According to r2SCAN+rVV10 with HSE06 band edges, P6_3/mmc Ti2AlC(0001) on top of P4_32_12 zinc diphosphide (001) (remark: this method failed a lab check: a barrier's change between two metals on one substrate) has an electron barrier of 0.891 eV and a hole barrier of 1.23 eV.

At the r2SCAN+rVV10 with HSE06 band edges level, P6/mmm YB2(11-20) on P-3m1 ThCu2P2(10-11) (remark: this method failed a lab check: a barrier's change between two metals on one substrate) shows an electron barrier of -0.142 eV and a hole barrier of 0.491 eV.

At the r2SCAN with HSE06 band edges level, Sm on AlGaSb2(001) (remark: this method failed a lab check: a barrier's change between two contacts on one III–V crystal; this method failed a lab check: a barrier's change between two nitrides or other such compounds on Si or Ge; 4f levels left out) shows an electron barrier of 0.127 eV and a hole barrier of 0.721 eV.

At the r2SCAN+rVV10 with HSE06 band edges level, Fm-3m niobium carbide (100) on top of I-42d copper gallium sulfide (101) (remark: this method failed a lab check: a barrier's change between two metals on one substrate) shows an electron barrier of 0.620 eV and a hole barrier of 1.56 eV.

At the r2SCAN+rVV10 with HSE06 band edges level, Fd-3m NdMg2(110) on R-3c AlF3(11-20) (remark: this method failed a lab check: a barrier's change between two metals on one substrate; 4f levels left out) shows an electron barrier of 2.10 eV and a hole barrier of 8.64 eV.

Measurements on Pt on HfO2 find a Schottky barrier for electrons of 3.3 eV (film, from band gap minus valence band offset, XPS). According to r2SCAN+rVV10 with HSE06 band edges, the platinum(001)/baddeleyite-type hafnium oxide (−111) interface has an electron barrier of 2.78 eV.

At the r2SCAN+rVV10 with HSE06 band edges level, P4/nmm indium bismuthide (001) on top of Pmc2_1 AlGaN2(010) [wurtzite (10-10)] (remark: this method failed a lab check: a barrier's change between two metals on one substrate) shows an electron barrier of 2.33 eV and a hole barrier of 2.06 eV.

At the r2SCAN+rVV10 with HSE06 band edges level, Fm-3m silver(110) on top of P4_2/nmc hafnium oxide (100), fit 2 (remark: this method failed a lab check: a barrier's change between two metals on one substrate) shows an electron barrier of 2.58 eV and a hole barrier of 3.73 eV.

According to r2SCAN+rVV10 with HSE06 band edges, monolayer InSe on Ti(10-10) (remark: the sheet didn't stay whole; this method failed a lab check: a barrier's change between two contacts, against spectra) has an electron barrier of 0.926 eV and a hole barrier of 1.49 eV.

At the r2SCAN with HSE06 band edges level, the magnesium–germanium(110) interface shows an electron barrier of 0.576 eV and a hole barrier of 0.0767 eV.

At the r2SCAN+rVV10 with HSE06 band edges level, P6_3/mmc erbium(0001) on top of P6_3mc aluminum nitride (0001)A (remark: this method failed a lab check: a barrier's change between two metals on one substrate; 4f levels left out) shows an electron barrier of 2.88 eV and a hole barrier of 2.76 eV.

At the r2SCAN with hybrid band edges level, an amorphous Sr0.7Zr0.3O1.3/gallium nitride stack (remark: a learned potential made the glass; this method failed a lab check: barrier for electrons) shows an electron barrier of 1.83 eV.